Computed values

We ran PBEsol on ordered YIn₀.₅Ga₀.₅O₃ in P3̄m1, no. 164 and found that its formation energy is -2.39 eV/atom.
When Ca₇La in P6̄m2, no. 187 is calculated with r2SCAN, the volume is 42.6 Å³/atom.
We ran PBEsol+D3(BJ) on Ba4Cu2O3S3 in Cm and found that its calculated band gap is 0.22 eV.
When ordered ZrGe₀.₇₅Sn₀.₂₅ in P3m1, no. 156 is calculated with PBEsol, the density of states within about 0.2 eV of the Fermi level is 0.645 states/eV per atom.
When ZrPtSe4 in P2/m is calculated with r2SCAN+rVV10, the bulk modulus is 35 GPa.
We ran PET-MAD-S 1.6+D3(BJ) (machine-learned potential) on ordered TlGaS₀.₇₅Se₁.₂₅ in P3m1, no. 156 (biaxially strained by +2% in the (0001) plane) and found that its energy relative to the unstrained cell is 5.670 meV/atom and its mean in-plane stress, positive in tension is 1.665 GPa.
When W4S3Se4Te in P3m1 is calculated with rev-vdW-DF2, the volume is 20.1 Å³/atom.
We ran optB88-vdW on ordered InTe₀.₂₅Se₀.₃₇₅S₀.₃₇₅ in P3m1, no. 156 (remark: doubtful: the gap is so narrow that the bands may be crossed or inverted) and found that its calculated band gap is 0.05 eV.
We ran PBE on ZrSn3C4 in Pm (at 3 GPa) and found that its density of states within about 0.2 eV of the Fermi level is 0.290 states/eV per atom.
We ran PBEsol on ordered Mg₀.₂Zn₀.₈O in P3m1, no. 156 (P3m1 atomic arrangement with 10% mixed pairs) and found that its volume is 11.9 Å³/atom.
We ran PBE+U on K₂NiF₅ in C2/m, no. 12 and found that its volume is 15.3 Å³/atom.
When a 2D form of BiSbS₃ (uniaxial strain ε_yy = +1.5%, y in-plane and ⊥ shortest lattice vector) is calculated with PET-OMat-S (machine-learned potential), the energy relative to the unstrained cell is 1.137 meV/atom and the uniaxial stress, positive in tension is 0.873 N/m.
When Sr2FeTaO6 in P4/mmm is calculated with r2SCAN, the magnetic moment is 0.47 μB/atom.
When thortveitite-type In₂Si₂O₇ (biaxially strained by -1% in the (001) plane) is calculated with PBEsol, the longest distance from In to its first shell of neighbours is 2.224 Å and the strain normal to the (001) plane is 1.106 %.
When PSeS in C2/m is calculated with vdW-DF-C09, the hole mass (harmonic mean over directions) is 0.283 m_e.
We ran PBEsol on AlCo in P4/nmm, no. 129 and found that its volume is 12.2 Å³/atom.
When Mn₅FeGe₂ in Amm2, no. 38 (applied [100]–[010] shear of +1.5%) is calculated with LDA, the density of states within about 0.2 eV of the Fermi level is 0.832 states/eV per atom, the spin polarisation near the Fermi level is 23.30 %, the largest spin moment on one atom is 1.728 μB, the energy relative to the unstrained cell is 0.607 meV/atom and the shear stress is 1.168 GPa.
When Sr₃Hf₂SnO₉ in P4/mmm, no. 123 (applied [110]–[001] shear of +3.6%) is calculated with PET-MAD-S 1.6+D3(BJ) (machine-learned potential), the energy relative to the unstrained cell is 4.789 meV/atom and the shear stress is 3.119 GPa.
When a 2D form of InSe (uniaxial strain ε_yy = -1.2%, y in-plane and ⊥ shortest lattice vector) is calculated with PBE0@PBE, the ionization potential is 6.79 eV.
Measurements on InGaZnO4 (amorphous) find an electron mass of 0.34 m_e. We ran PBE+U on InGaZnO4 in R3m and found that its electron effective mass is 0.20 m_e.
When ordered Hf₀.₅Zr₀.₅O₂ in Pmmn, no. 59 is calculated with PBE+U, the volume is 11.5 Å³/atom.
When CdZn₂S₂Se in P3m1, no. 156 (biaxially strained by +2.4% in the (0001) plane) is calculated with PBEsol, the strain normal to the (0001) plane is -1.635 %.
When a 2D form of ordered W₀.₅Mo₀.₅S₂ is calculated with PBEsol, the formation energy is -0.95 eV/atom.
When ordered AgTa₀.₅Nb₀.₅O₃ in R3, no. 146 is calculated with r2SCAN, the electron effective mass is 0.76 m_e.